According to PBEsol on r2SCAN+rVV10 geometries, anatase TiO2 with 1 Bi for Ti and 1 F for O in 8 formula units (lowest arrangement found, stress-free, space group Cm, the ideal anatase cell's axes a ≤ b) (remark: this method missed its lab check; functionals give different space groups) has an optical relative permittivity parallel to a of 6.05, a relative permittivity at optical frequencies for E ∥ b of 6.69 and an optical dielectric constant along the c axis of 6.24.
According to r²SCAN, a self-supporting film (orientation (100), thickness 4.04 nm) of iridium (Fm-3m, #225) (number of atomic layers N = 21) (remark: not checked against measurements) has an energy per atom relative to the bulk crystal at 0 K of 0.138 eV/atom and an energy relative to bulk, normalised to the nominal surface area (T = 0 K) of 3.12 J/m^2.
According to r2SCAN+rVV10, NMe3 adsorbed on TiN(111), with a full layer of O in the places of the next N, and H on one O in three (coverage 1.08 per nm², intact) (remark: an idealized termination) has a net Bader charge of the adsorbate of 0.24 e and a change in work function on adsorption (ΔΦ) of -1.44 eV.
At the transition-state theory on ωB97M-V//r2SCAN+rVV10 level, (ethylcyclopentadienyl)(pyrrolyl)ruthenium adsorbed on a full inhibitor layer of acetic acid (bound by AcOH + OH* → C2H3O2* + H2O; 3.4 per nm²), less one molecule per cell, on amorphous SiO2 with 4.1 OH per 100 Å² of surface (surface cell area 1.45 nm², p = 10 Pa) (remark: not checked against measurements; one patch of a glass that a learned potential made; the slab has a lower form; with estimated vibrations) shows a log₁₀ of the equilibrium fractional surface coverage of the undissociated molecule at 250 °C, reactions excluded of -4.8.
At the ωB97M-V//ωB97X-D3(BJ) level, the gas-phase dissociation SiHEt⁺ → SiEt⁺ + H (remark: not checked against measurements) shows a dissociation energy (T = 0 K) of 1.77 eV.
According to rev-vdW-DF2, SiH4* dissociation to SiH3* + H* on Br/Mo(110) with 3.6 Br atoms/nm² (in-plane cell area 1.12 nm²) has a transition-state Si–H bond length for the bond being broken of 1.90 Å, a magnitude of the imaginary vibrational wavenumber at the saddle point, slab kept rigid of 370 cm⁻¹, a q_Bader(ads) at the TS of -0.68 e and a ΔZPE‡ (forward) of -0.02 eV.
According to r²SCAN, Ru (Fm-3m) (in tension along [100], other stresses relaxed) (remark: past the first instability in r2SCAN) has a deformation energy ΔE at 22.5% strain in tension of 552.5 meV per atom, a deformation energy ΔE at 25% strain in tension of 646.2 meV per atom, a deformation energy ΔE at 27.5% strain in tension of 737.8 meV per atom and a deformation energy ΔE at 30% strain in tension of 828.0 meV per atom.
At the r2SCAN+rVV10 level, EtOH adsorbed on bare amorphous InGaZnO4 (coverage 0.86 per nm², intact) (remark: not checked against measurements; one small patch, and a learned potential made the glass) shows an adsorption energy (negative if bound) of -1.72 eV.
At the r²SCAN level, an O atom (bonded to 2 Ga and 2 Zn; 3.36 Å from the defect) at interstitial H (charge -1; as H on metal; nearest metals In at 1.9 Å, In at 2.0 Å, Zn at 2.8 Å, In at 2.9 Å and Ga at 3.2 Å) in amorphous indium gallium zinc oxide with an atomic ratio of In:Ga:Zn = 1:4:1 (remark: such values missed their lab check; a learned potential made the glass; usually not the lowest form at this charge) shows an electric quadrupole coupling constant C_Q of the O-17 nucleus of -2.18 MHz and a quadrupolar asymmetry parameter η_Q of 0.39.
At the r2SCAN+rVV10 level, polar orthorhombic (Pca21) ZrO2 with Sc on 6.25% of the cation sites, compensating vacancies on 1.56% of the O sites and uncompensated vacancies on 3.12% of the O sites (stress-free, one quasi-random Zr30Sc2O61 cell, single domain, axis 1 the long one and 3 along the polarization as counted from fluorite) (remark: not checked against measurements) shows an elastic constant C11 of 351 GPa, an elastic constant C22 of 363 GPa, an elastic constant C33 of 352 GPa, an elastic constant C23 of 122 GPa, an elastic constant C13 of 111 GPa and an elastic constant C12 of 142 GPa.
At the rev-vdW-DF2 level, CH2CH(ad) → C2H2(ad) + H(ad) on β-Mo2N(001) (Mo/N-terminated) (remark: not checked against measurements) shows a reaction energy with each species adsorbed separately of -0.04 eV.
At the PBE0-D3(BJ)/SMD//B3LYP-D4 with 12 explicit outer waters level, the aqueous equilibrium [Zr(OH)4(H2O)2] + H3PO4 ⇌ [Zr(HPO4)(OH)2(H2O)3] + H2O (ligand, in any protonation state: phosphate) (remark: not checked against measurements, and ωB97M-V/SMD's mean absolute error on binding constants is 1.8 log units) shows a decimal logarithm of the equilibrium constant K at 25 °C of 7.7.
At the ωB97X-D3(BJ) level, the reactant complex of the gas-phase ligand exchange Rh(acac)3 + AlH3 → RhH(acac)2 + AlH2(acac) (singlet; acac: acetylacetonate) shows an aluminum–oxygen distance for the bond that the reaction forms of 1.98 Å and a Mayer bond order of the Al–O bond formed in the reaction of 0.43.
At the LC-ωPBE-D3(BJ)/SMD//B3LYP-D4 level, the aqueous cleavage of the Si-N bond of Si(NH2)3-NHSi(NH2)3 (a cluster model of silicon nitride) by OH⁻ (3 further explicit waters, etchant at 1 mol/L, associative path) (remark: this method missed its lab check; the change with temperature is unreliable; ωB97M-V's Si-N barriers are far below those from measured etch rates) shows a log10 of the Eyring rate constant per bond (s⁻¹) at 80 °C and 1 M etchant of -0.5.
At the r²SCAN level, Ti-doped ZnO (P63mc, 6.25% of Zn sites substituted, 2.6×10²¹ cm⁻³) (regularly spaced neutral dopants, constrained to the pristine r2SCAN cell, no SO coupling) (remark: not checked against measurements) shows a rigid-band Fermi level above the CBM of the pristine host at the same electron density of 1.769 eV and a Fermi-level density of states N(E_F) for the same number of electrons in rigid host bands of 3.3e+21 per eV per cm³.
According to r2SCAN+rVV10 on rescaled r2SCAN geometries, an interstitial fluorine atom in cobalt monoaluminide (Pm-3m, #221) (at 1 bar F2, assuming no compound formation) (remark: not checked against measurements; run without spin, though r2SCAN would give the crystal moments) has a log₁₀ c_eq (dissolved F atoms per host atom, T = 100 °C) of -22.8, a log₁₀ c_eq (dissolved F atoms per host atom, T = 400 °C) of -14.3 and a log₁₀ c_eq (dissolved F atoms per host atom, T = 800 °C) of -10.3.
According to HSE, Si on Al's site in α-Al2O3 (R-3c) (in its lowest form at each charge) (remark: not checked against measurements) has a formation energy change ΔE_form at the VBM for defect charge +1 and a -1.5% hydrostatic change in cell volume of -61 meV, a formation energy change ΔE_form at the VBM for defect charge +1 and a +1.5% hydrostatic change in cell volume of 60 meV, a ΔE_form (-2% biaxial strain, (001) plane, q = +1, E_F at VBM) of -82 meV, a ΔE_form (+2% biaxial strain, (001) plane, q = +1, E_F at VBM) of 294 meV, a strain-induced shift in formation energy for charge state q = +1 with E_F at the valence band maximum, uniaxial stress along [100], ε = -1% of -13 meV and a strain-induced shift in formation energy for charge state q = +1 with E_F at the valence band maximum, uniaxial stress along [100], ε = +1% of 52 meV.
According to r2SCAN+rVV10, polar orthorhombic (Pca21) ZrO2 with Dy on 18.8% of the cation sites and compensating vacancies on 4.69% of the O sites (stress-free, one quasi-random Zr26Dy6O61 cell, single domain, axis 1 the long one and 3 along the polarization as counted from fluorite) (remark: not checked against measurements; the polar phase is strongly distorted; a more distorted form of the stress-free polar phase is lower) has a piezoelectric modulus e33 of -0.21 C m⁻², a piezoelectric modulus e31 of 0.67 C m⁻², a piezoelectric modulus e32 of -0.34 C m⁻², a piezoelectric modulus e15 of 0.23 C m⁻² and a piezoelectric modulus e24 of 0.81 C m⁻².
According to transition-state theory on rev-vdW-DF2//r2SCAN+rVV10, the reaction SiH2(NEt2)2 → SiH(NEt2)2* + H* (SiH2(NEt2)2 = bis(diethylamino)silane) at a full inhibitor layer of aniline (bound by aniline → C6H6N* + ½ H2; 2.0 per nm²), less one molecule per cell, on clean W(110) surface (surface cell area 1.48 nm², p = 10 Pa) (remark: not checked against measurements; with estimated vibrations) has an Arrhenius activation energy of the reaction from the adsorbed state at 250 °C of 0.17 eV, a log10 of the first-order rate constant for reaction of the adsorbed species, in s⁻¹, at 250 °C of 11.4, a common logarithm of the rate coefficient for the reverse process (per second) at 250 °C of 11.7 and a log10 of the reactive uptake coefficient at 250 °C of 0.0.
According to ωB97M-V//r2SCAN+rVV10, the ligand transfer F* + BBr3 → Br* + BFBr2, which hands Br to the added Al atom (originally bonded to 5 F) on α-AlF3(01-12) with an added AlF3 monomer (surface area of 1.92 nm² per cell) (remark: not checked against measurements) has an adsorption energy E_ads prior to reaction, with negative values for exothermic adsorption of -0.73 eV, an energy of reaction between the separated reactants and the separated products of -0.39 eV, a reaction energy before product desorption, relative to the separated reactants of -1.11 eV and a desorption energy (E_des) of the gas-phase product of 0.72 eV.
According to r2SCAN-D4//ωB97X-D3(BJ), the electron-induced dipolar dissociation of gaseous CH2CHO into O⁻ and C2H3⁺ (parent molecule: vinoxy radical) (remark: not checked against measurements) has a thermochemical threshold at 0 K of 12.81 eV.
According to DD-PBE0 on HSE06 geometries, a substitutional magnesium dopant in diamond cubic elemental silicon (Fd-3m, #227) (charge -1, spin 1/2, about C3v symmetry, nucleus: Si with 4 Si at 2.34 to 2.36 Å, 6.17 Å from the atom with the most spin, mean of 3 alike) (remark: the isotropic part lacks core polarization) has a ²⁹Si a_iso of -4.41 MHz and an anisotropic HF interaction constant b for ²⁹Si (defined by A∥ = a + 2b) of -2.62 MHz.
At the r2SCAN with half a core hole level, the O atom (of those within 4 Å) whose 1s level changes most at an O vacancy (charge 0) in amorphous indium gallium zinc oxide with an atomic ratio of In:Ga:Zn = 10:1:1 (remark: such values missed their lab check; a learned potential made the glass; most sites may ionize in a larger cell; some sites include a lasting rearrangement of the glass) shows an O K-edge XAS centroid (528–548 eV, 1 eV broadening, calibrated to the measured ZnO peak, averaged over 14 sites) of 538.24 eV, a centroid energy E_c of the O K-edge X-ray absorption spectrum (integration window 528–548 eV, 1 eV broadening, measured ZnO peak as energy calibrant, smallest value for 14 sites) of 537.89 eV, an O K-edge NEXAFS centroid position over 528–548 eV, highest among 14 sites, after broadening by 1 eV and aligning to the peak measured for ZnO of 538.64 eV, a site-to-site scatter of the normalized first moment of the O K-edge absorption spectrum (1σ, 14 sites) of 0.22 eV, a site-averaged O K-edge NEXAFS centroid for the 3 atoms with a first coordination shell of 2 In and 1 Ga (528–548 eV window, 1 eV broadening, calibrated to the experimental peak position of ZnO) of 538.48 eV and a centroid of the O K-edge X-ray absorption spectrum between 528 and 548 eV, broadened by 1 eV, aligned to the experimental peak of ZnO and averaged over the 5 sites where O is coordinated by 4 In of 538.04 eV.
According to r2SCAN-D4//ωB97X-D3(BJ), the homogeneous gas reaction in which NiCl2 oxidatively adds Si2H6 to afford Ni(SiH3)2Cl2 (remark: the same calculation in ωB97M-V missed its lab check on activation energies; spin-contaminated; part of the path wasn't followed, so the barrier may be higher) has a relative enthalpy ΔH of the singlet TS at 298 K (separated reactants as zero) of -8.7 kJ mol⁻¹.
At the ωB97X-D3(BJ) level, gaseous In(SiH3)3⁻ (doublet, anion of: tris(silyl)indium) shows a central atom–ligand distance d(In–Si) of 2.561 Å and an angle between two In–Si bonds of 112 deg.
At the PBEsol on r2SCAN geometries level, Ge on Ta's site in amorphous Ta36Si14N50 (mean over sites) (remark: not checked against measurements; a learned potential made the glass; only 1 site gave a value) shows an energy of substitution with Ge and Ta chemical potentials taken from the bulk elements of 1.98 eV.
At the LDA level, ZrO2 with the monoclinic P21/c structure, Co acceptors on 3.12% of the cation sublattice, O-site vacancies (1.56%) providing charge compensation (unstressed, disorder represented by a single Zr31CoO63 quasirandom cell) (remark: the gap is narrow, which makes responses unsure) shows a tr(ε^S)/3 (static, relative) of 19.3, a smallest eigenvalue of the static ε_r tensor at zero strain change of 15.9, an intermediate principal value of the clamped static dielectric tensor of 20.2 and a maximum principal value of the clamped static dielectric tensor (constant strain) of 21.7.
At the HSE level, a vacant gallium site in wurtzite gallium(III) nitride (P63mc, #186) (charge 0, spin 3/2, about C3v symmetry, nucleus: Ga with 4 N at 1.95 to 1.96 Å, 3.56 Å from the atom with the most spin, mean of 3 alike) (remark: the isotropic part lacks core polarization) shows a gallium-69 hyperfine parameter along the principal axis of weakest coupling of -2.04 MHz, a middle principal value of A(⁶⁹Ga) by magnitude of -2.49 MHz and a ⁶⁹Ga principal hyperfine coupling constant (largest in magnitude) of -2.59 MHz.
At the transition-state theory on rev-vdW-DF2//r2SCAN+rVV10 (no better than guessing on published processes) level, the initial uptake of MoOF4 after the inhibitor bis(dimethylamino)dimethylsilane (100 Pa; a layer with a one-molecule gap in each cell wherever it stays) on bare Mo(110) vs. a-SiO2 (4.1 OH/nm²) (at 10 Pa precursor) (remark: this method missed its lab check on sticking probabilities; first steps on ideal surfaces, not a film's selectivity; one patch of a glass that a learned potential made; the slab has a lower form; this approach missed its lab check on selectivity; uptake on Mo(110) is rough) shows a log10(R_Mo(110)/R_SiO2) for uptake at 250 °C of 6.5.
At the r2SCAN+rVV10//rev-vdW-DF2 level, intermetallic Zr5Al4 (P63/mcm, #193) shows a formation enthalpy at 298 K including harmonic vibrational contributions of -0.466 eV/atom.
At the GGA-PBEsol level, gadolinium-doped HfO2 in the polar Pca2_1 phase, Gd on 6.25% of cation sites with compensating V_O on 1.56% of O sites ((111) epitaxial film, -3% biaxial strain, alloy modeled by one Hf30Gd2O63 SQS) (remark: not checked against measurements) shows an a lattice parameter of 5.175 Å, a unit-cell dimension along the b axis of 4.988 Å and a c of 5.044 Å.
At the rev-vdW-DF2 level, BH2Cl* dissociation to BHCl* + H* at the (111) surface of rhodium (remark: this method missed its lab check; no saddle was found on the path; further bonds break past the saddle; the top lies below the separated reactants or products) shows an E_max(proposed path) − E(adsorbed reactant) of 0.01 eV and an apparent activation energy along the proposed path, relative to the reactant in the gas phase of -2.27 eV.